Computed values

| Compound | Space group | Functional | ρ [g/cm3] | ΔE vs. competing phases [meV/atom] | Energy of cohesion [eV/atom] |
|---|---|---|---|---|---|
| IrSF | Pnma | r²SCAN+rVV10 | 8.91 | 60 | 4.80 |